Relaxed structures from a DFT study of CH3CHI adsorbed on Rh(111) precovered with 1.3 hfac per nm²

They can include metastable forms and reference structures, such as a clean host or a free molecule. Learned potentials proposed many of the starting structures, and made any amorphous part.

A slab (C12F12H6IO4Rh100), relaxed in rev-vdW-DF2 with the first 50 atoms held:
135
Lattice="13.4753 0 0 -6.7377 11.67 0 0 0 25" pbc="T T F"
Rh 0 1.556 6
Rh 2.695 1.556 6
Rh 5.39 1.556 6
Rh 8.085 1.556 6
Rh 10.78 1.556 6
Rh -1.347 3.89 6
Rh 1.348 3.89 6
Rh 4.043 3.89 6
Rh 6.738 3.89 6
Rh 9.433 3.89 6
Rh -2.695 6.224 6
Rh 0 6.224 6
Rh 2.695 6.224 6
Rh 5.39 6.224 6
Rh 8.085 6.224 6
Rh -4.043 8.558 6
Rh -1.347 8.558 6
Rh 1.348 8.558 6
Rh 4.043 8.558 6
Rh 6.738 8.558 6
Rh -5.39 10.892 6
Rh -2.695 10.892 6
Rh 0 10.892 6
Rh 2.695 10.892 6
Rh 5.39 10.892 6
Rh 1.348 0.778 8.2
Rh 4.043 0.778 8.2
Rh 6.738 0.778 8.2
Rh 9.433 0.778 8.2
Rh 12.128 0.778 8.2
Rh 0 3.112 8.2
Rh 2.695 3.112 8.2
Rh 5.39 3.112 8.2
Rh 8.085 3.112 8.2
Rh 10.78 3.112 8.2
Rh -1.347 5.446 8.2
Rh 1.348 5.446 8.2
Rh 4.043 5.446 8.2
Rh 6.738 5.446 8.2
Rh 9.433 5.446 8.2
Rh -2.695 7.78 8.2
Rh 0 7.78 8.2
Rh 2.695 7.78 8.2
Rh 5.39 7.78 8.2
Rh 8.085 7.78 8.2
Rh -4.043 10.114 8.2
Rh -1.347 10.114 8.2
Rh 1.348 10.114 8.2
Rh 4.043 10.114 8.2
Rh 6.738 10.114 8.2
Rh 1.348 2.328 10.344
Rh -0.009 4.668 10.348
Rh 2.695 4.672 10.345
Rh -2.697 9.333 10.344
Rh 4.019 2.316 10.399
Rh 6.747 2.328 10.368
Rh 9.433 2.332 10.402
Rh 12.136 2.314 10.388
Rh 5.398 4.669 10.352
Rh 8.087 4.67 10.369
Rh 10.757 4.65 10.37
Rh -1.353 6.999 10.351
Rh 1.34 7.012 10.355
Rh 4.054 7.011 10.354
Rh 6.762 7.002 10.421
Rh 9.43 6.996 10.362
Rh -0.027 9.334 10.406
Rh 2.692 9.344 10.356
Rh 5.401 9.339 10.377
Rh 8.082 9.312 10.4
Rh -4.043 11.663 10.356
Rh -1.338 11.668 10.364
Rh 1.346 11.663 10.369
Rh 4.061 11.654 10.393
Rh 6.737 11.658 10.364
Rh 5.361 1.58 12.52
Rh 10.798 1.559 12.523
Rh -1.343 3.91 12.516
Rh 4.028 3.918 12.52
Rh 6.696 3.899 12.51
Rh 1.354 3.95 12.507
Rh -2.658 6.2 12.546
Rh 0.021 6.226 12.513
Rh 2.7 6.238 12.521
Rh 5.364 6.221 12.523
Rh -4.022 8.631 12.539
Rh 1.338 8.554 12.521
Rh 4.01 8.55 12.517
Rh -2.676 10.934 12.503
Rh 2.698 10.883 12.526
Rh 8.069 1.544 12.582
Rh 0 1.646 12.55
Rh 2.667 1.591 12.599
Rh 9.432 3.896 12.59
Rh -1.375 8.555 12.586
Rh 6.742 8.569 12.567
Rh -5.359 10.905 12.557
Rh 8.096 6.226 12.744
Rh -0.003 10.889 12.677
Rh 5.401 10.907 12.785
O 1.244 1.33 14.245
O -2.753 8.265 14.26
C -2.993 6.903 14.465
C -5.679 11.631 14.475
O 9.042 4.187 14.577
O 6.523 8.877 14.56
C 9.018 6.644 14.657
C -0.081 10.913 14.706
C 6.345 11.317 14.684
C 8.419 5.343 14.76
C 5.822 9.982 14.769
I 7.795 1.167 15.126
H 8.463 7.472 15.116
H -1.076 11.215 15.06
H 12.514 0.434 15.195
H 1.509 9.488 15.158
F 6.374 4.203 15.309
F -0.765 6.673 15.348
F 3.915 8.658 15.369
H -0.162 8.914 15.408
F -3.449 11.537 15.372
C 0.508 9.783 15.508
C -2.077 6.383 15.585
C -4.748 11.204 15.621
C 7.207 5.211 15.697
C 4.656 9.74 15.731
F -2.163 5.056 15.775
F 6.469 6.331 15.789
F 3.815 10.799 15.831
F -4.785 9.885 15.881
H 0.576 10.025 16.583
F 1.637 0.181 16.763
F -2.397 6.988 16.761
F 7.644 4.897 16.942
F 5.14 9.489 16.969

A slab (C12F12H6IO4Rh100), relaxed in rev-vdW-DF2 with the first 50 atoms held:
135
Lattice="13.4753 0 0 -6.7377 11.67 0 0 0 25" pbc="T T F"
Rh 0 1.556 6
Rh 2.695 1.556 6
Rh 5.39 1.556 6
Rh 8.085 1.556 6
Rh 10.78 1.556 6
Rh -1.347 3.89 6
Rh 1.348 3.89 6
Rh 4.043 3.89 6
Rh 6.738 3.89 6
Rh 9.433 3.89 6
Rh -2.695 6.224 6
Rh 0 6.224 6
Rh 2.695 6.224 6
Rh 5.39 6.224 6
Rh 8.085 6.224 6
Rh -4.043 8.558 6
Rh -1.347 8.558 6
Rh 1.348 8.558 6
Rh 4.043 8.558 6
Rh 6.738 8.558 6
Rh -5.39 10.892 6
Rh -2.695 10.892 6
Rh 0 10.892 6
Rh 2.695 10.892 6
Rh 5.39 10.892 6
Rh 1.348 0.778 8.2
Rh 4.043 0.778 8.2
Rh 6.738 0.778 8.2
Rh 9.433 0.778 8.2
Rh 12.128 0.778 8.2
Rh 0 3.112 8.2
Rh 2.695 3.112 8.2
Rh 5.39 3.112 8.2
Rh 8.085 3.112 8.2
Rh 10.78 3.112 8.2
Rh -1.347 5.446 8.2
Rh 1.348 5.446 8.2
Rh 4.043 5.446 8.2
Rh 6.738 5.446 8.2
Rh 9.433 5.446 8.2
Rh -2.695 7.78 8.2
Rh 0 7.78 8.2
Rh 2.695 7.78 8.2
Rh 5.39 7.78 8.2
Rh 8.085 7.78 8.2
Rh -4.043 10.114 8.2
Rh -1.347 10.114 8.2
Rh 1.348 10.114 8.2
Rh 4.043 10.114 8.2
Rh 6.738 10.114 8.2
Rh -2.688 4.665 10.347
Rh -1.339 7.002 10.348
Rh 9.428 6.998 10.344
Rh 2.704 9.339 10.349
Rh 0 0.029 10.402
Rh 8.073 0.003 10.366
Rh 10.781 0.023 10.394
Rh -1.338 2.333 10.362
Rh 1.345 2.33 10.375
Rh 4.052 2.329 10.379
Rh 9.424 2.328 10.365
Rh 6.739 2.362 10.402
Rh 0.021 4.657 10.36
Rh 2.692 4.657 10.379
Rh 5.393 4.679 10.374
Rh 8.103 4.665 10.425
Rh 1.355 7.005 10.352
Rh 4.059 6.991 10.368
Rh 6.738 6.998 10.361
Rh -2.718 9.323 10.385
Rh -0.001 9.348 10.357
Rh 5.395 9.346 10.354
Rh 8.071 9.339 10.37
Rh -4.044 11.668 10.357
Rh -1.344 11.669 10.369
Rh 2.706 1.528 12.516
Rh -1.336 3.937 12.535
Rh 4.014 3.89 12.511
Rh -2.645 6.245 12.501
Rh 0.007 6.245 12.517
Rh 8.178 6.206 12.511
Rh 2.687 6.252 12.52
Rh -1.337 8.553 12.516
Rh 1.349 8.553 12.512
Rh 4.027 8.574 12.506
Rh -5.389 10.901 12.529
Rh -2.712 10.871 12.517
Rh 2.697 10.864 12.516
Rh 5.392 10.887 12.535
Rh 8.067 1.538 12.564
Rh 10.734 1.51 12.554
Rh 5.366 1.565 12.581
Rh 1.344 3.915 12.564
Rh 9.473 3.859 12.582
Rh 6.744 3.956 12.596
Rh -4.037 8.537 12.583
Rh 6.735 8.588 12.611
Rh 5.346 6.251 12.691
Rh 0.002 10.834 12.667
Rh -0.002 1.575 12.796
O 10.4 2.797 14.247
O 8.402 7.25 14.303
C -1.801 3.332 14.457
C 7.189 7.836 14.53
O 1.252 3.582 14.558
O 6.762 4.663 14.571
C 5.964 7.017 14.646
C -0.799 2.243 14.694
C 5.808 5.577 14.702
C -0.035 10.865 14.684
C 0.615 2.456 14.81
I 6.731 1.477 14.879
H 5.143 7.569 15.111
H -1.037 10.659 15.091
H 12.274 1.368 15.219
F 4.207 3.861 15.236
H 2.077 10.622 15.175
F -2.89 5.289 15.324
F 2.628 1.249 15.35
H 1.055 9.183 15.397
F -5.091 9.682 15.468
C 1.082 10.283 15.51
C -1.884 4.407 15.554
C 4.652 5.096 15.6
F 3.583 5.926 15.611
C 7.309 8.885 15.643
F -0.745 5.114 15.693
F 6.203 9.667 15.732
C 1.39 1.59 15.812
F 0.745 0.456 16.14
H 0.972 10.511 16.584
F -2.144 3.819 16.754
F 7.459 8.274 16.847
F 1.581 2.298 16.95
F 5.092 4.987 16.876

A slab (C12F12H6IO4Rh100), relaxed in rev-vdW-DF2 with the first 50 atoms held:
135
Lattice="13.4753 0 0 -6.7377 11.67 0 0 0 25" pbc="T T F"
Rh 0 1.556 6
Rh 2.695 1.556 6
Rh 5.39 1.556 6
Rh 8.085 1.556 6
Rh 10.78 1.556 6
Rh -1.347 3.89 6
Rh 1.348 3.89 6
Rh 4.043 3.89 6
Rh 6.738 3.89 6
Rh 9.433 3.89 6
Rh -2.695 6.224 6
Rh 0 6.224 6
Rh 2.695 6.224 6
Rh 5.39 6.224 6
Rh 8.085 6.224 6
Rh -4.043 8.558 6
Rh -1.347 8.558 6
Rh 1.348 8.558 6
Rh 4.043 8.558 6
Rh 6.738 8.558 6
Rh -5.39 10.892 6
Rh -2.695 10.892 6
Rh 0 10.892 6
Rh 2.695 10.892 6
Rh 5.39 10.892 6
Rh 1.348 0.778 8.2
Rh 4.043 0.778 8.2
Rh 6.738 0.778 8.2
Rh 9.433 0.778 8.2
Rh 12.128 0.778 8.2
Rh 0 3.112 8.2
Rh 2.695 3.112 8.2
Rh 5.39 3.112 8.2
Rh 8.085 3.112 8.2
Rh 10.78 3.112 8.2
Rh -1.347 5.446 8.2
Rh 1.348 5.446 8.2
Rh 4.043 5.446 8.2
Rh 6.738 5.446 8.2
Rh 9.433 5.446 8.2
Rh -2.695 7.78 8.2
Rh 0 7.78 8.2
Rh 2.695 7.78 8.2
Rh 5.39 7.78 8.2
Rh 8.085 7.78 8.2
Rh -4.043 10.114 8.2
Rh -1.347 10.114 8.2
Rh 1.348 10.114 8.2
Rh 4.043 10.114 8.2
Rh 6.738 10.114 8.2
Rh 5.395 9.331 10.348
Rh -1.346 11.667 10.34
Rh -0.004 0.005 10.356
Rh 2.694 0.01 10.368
Rh 10.775 0.021 10.398
Rh -1.352 2.344 10.37
Rh 1.349 2.34 10.351
Rh 4.038 2.336 10.355
Rh 6.72 2.323 10.398
Rh 9.421 2.327 10.368
Rh 8.075 4.641 10.434
Rh -0.003 4.666 10.354
Rh 2.707 4.657 10.372
Rh 5.384 4.654 10.378
Rh 10.768 4.667 10.362
Rh -4.034 6.992 10.375
Rh -1.363 6.996 10.372
Rh 1.345 6.993 10.351
Rh 4.053 6.994 10.356
Rh 6.766 6.97 10.393
Rh -5.384 9.331 10.356
Rh 0.002 9.338 10.371
Rh 2.699 9.339 10.36
Rh -2.697 9.357 10.395
Rh 1.357 11.656 10.366
Rh 0.01 1.541 12.517
Rh 5.395 1.502 12.476
Rh 9.386 3.821 12.537
Rh 1.322 3.894 12.509
Rh 0.02 6.231 12.51
Rh 2.693 6.228 12.523
Rh 5.384 6.244 12.52
Rh -1.331 8.546 12.529
Rh 1.36 8.517 12.513
Rh 4.06 8.535 12.512
Rh -4.05 8.589 12.52
Rh 6.742 8.551 12.517
Rh -5.411 10.877 12.521
Rh 5.411 10.881 12.516
Rh 2.648 1.542 12.609
Rh 8.101 1.5 12.562
Rh 10.785 1.559 12.569
Rh 6.691 3.85 12.606
Rh -1.32 3.891 12.597
Rh 8.093 6.199 12.611
Rh 0.028 10.824 12.566
Rh -2.678 10.887 12.577
Rh 3.991 3.907 12.704
Rh -2.662 6.253 12.688
Rh 2.753 10.823 12.654
O 4.604 0.746 14.281
O 10.229 3.125 14.339
C 3.498 1.517 14.534
O 6.081 3.406 14.548
C -2.154 3.921 14.533
O 8.713 5.759 14.538
C -2.311 5.388 14.649
C 3.633 2.986 14.662
C 4.825 3.812 14.704
C -3.517 6.186 14.697
C 2.651 10.664 14.672
I 7.544 0.305 14.889
H 2.227 9.701 14.998
H 2.758 3.44 15.136
H -1.444 5.863 15.116
F 5.57 6.044 15.233
F -4.322 8.392 15.241
H 10.749 0.546 15.35
F -0.986 2.036 15.442
H 4.655 10.561 15.396
F -4.373 11.259 15.419
C -1.248 3.349 15.631
C 4.718 5.054 15.61
C -3.433 7.43 15.602
F -2.202 8.004 15.625
C 3.75 11.173 15.566
C 2.688 0.879 15.67
F -0.063 4.006 15.72
F 3.47 5.59 15.652
F 1.548 1.55 15.93
H 3.485 11.087 16.634
F 3.43 0.883 16.811
F -1.855 3.458 16.842
F 5.049 4.71 16.875
F -3.733 7.074 16.872
